Formula & Space group & Case & Method & Remark & Result & lab value \\
\hline
Ru6NbHf5 & Immm, No. 71 & (001) facet, 13.6 Å film & r2SCAN & - & density of states within about 0.2 eV of the Fermi level 0.513 states/eV per atom & - \\
La3Se2S & P-3m1, No. 164 & point defect I_S, 1 in 4 & LDA & - & density of states within about 0.4 eV of the Fermi level 0.640 states/eV per atom & - \\
AgAs2 & P21/c, No. 14 & (001) facet, 11.5 Å film & HSE06 & - & computed band gap 0.0 eV & - \\
Ga2Ir2ScMg & P-3m1, No. 164 & (11-20) facet, 4.3 Å film & PBEsol & - & surface energy 1.7 J/m2 & - \\
Tb2O3 & P-3m1, No. 164 & (0001) facet, 5.8 Å film & rMS-RPBEl & - & work function 3.6 eV & Tb2O3 (Ia-3): work function 2.1 eV (apparent, from Richardson plot, thermionic emission) \\
Hf4ZrS5Se5 & Cm & Bi substituting for Se (site 5 of 5), 1 in 10 & rVV10 & - & substitution energy 2.5 eV & - \\
Bi3Pt2Te & P-3, No. 147 & point defect Pd_Pt (next to 6 Bi), 1 in 12 & r2SCAN & - & substitution energy 0.3 eV & - \\
TlFr4Br5 & I4, No. 79 & - & HSE06 & doubtful & hole mass (harmonic mean over directions) 2.630 m_e & - \\
Ru2Sr3LiO9 & P-3, No. 147 & point defect Ca_Sr (site 1 of 2), 1 in 9 & r2SCAN+SOC & - & density of states within about 0.4 eV of the Fermi level 0.573 states/eV per atom & - \\
YCu4Zn2 & I4/mmm & (100) surface, 15.9 Å film & HSE06 & doubtful: it includes the strain energy of another functional's geometry & surface energy 1.3 J/m2 & - \\
Ge5Si4C & R3m, No. 160 & (11-20) facet, 5.7 Å film & HISS & doubtful: it includes the strain energy of another functional's geometry & surface energy 1.0 J/m2 & - \\
Ga8P5Sb3 & Pm, No. 6 & point defect V_Ga^0 (site 5 of 8), 32-atom cell & PBEsol & - & computed gap between filled and empty levels 0.000 eV & - \\
Tl3RbI4 & Cmmm, No. 65 & point defect O_i^0, 32-atom cell & r2SCAN & - & computed widest gap near the Fermi level 2.309 eV; computed gap between filled and empty levels 2.309 eV & - \\
Co2Cs4SeS3F2 & Cm, No. 8 & - & r2SCAN & - & energy of mixing from Cs2CoS2F and Cs2CoSe2F in the P-3m1 structure 3.574 meV/atom & - \\
ZrTa5Al2C4 & P-3m1 & Nb substituting for Ta (site 3 of 3), 1 in 20 & MACE-MPA-0 (machine-learned potential) & - & substitution energy 0.1 eV & - \\
NiMg2Br6 & C2/m, No. 12 & - & PET-OMat-S+D3(BJ) (machine-learned potential) & - & lowest optical phonon at the zone centre (negative if imaginary) 61.29 cm⁻¹ & - \\
NbPbF6 & Fm-3m, No. 225 & - & PBEsol+DMFT & - & largest lasting moment of a d shell in the paramagnet 0.918 μB; largest instantaneous moment of a d shell 1.333 μB & - \\
ZnMg3Si4N8 & P1, No. 1 & point defect O_N (site 2 of 8), 6.25% O & r2SCAN & - & computed widest gap near the Fermi level 2.784 eV; computed gap between filled and empty levels 0.372 eV & - \\
Cs2Cu3SnF12 & R-3m & neutral Cs vacancy, 36-atom cell, from the pure elements & PBEsol & not the ground state; doubtful: the cell isn't fully relaxed & defect formation energy 4.8 eV & - \\
Mg3Se2Te & Cc, No. 9 & (010) facet, 6.5 Å film & MGGAC & - & electron affinity 2.9 eV & - \\
ZnRh2Sr & R-3m, No. 166 & (11-20) facet, 10.9 Å film & PBEsol & - & surface energy 1.3 J/m2 & - \\
YInSe3 & P21/m & (100) surface, 13.9 Å film & HSE12 & - & electron affinity 3.5 eV & - \\
BaAs3 & C2/m, No. 12 & - & PET-OMat-S (machine-learned potential) & - & volume 29 Å³/atom & - \\
Zn6Cu2Mn & C2/m, No. 12 & (010) facet, 3.8 Å film & HSE06 & not the ground state & density of states within about 0.2 eV of the Fermi level 0.344 states/eV per atom; largest spin moment on one atom 4.304 μB & - \\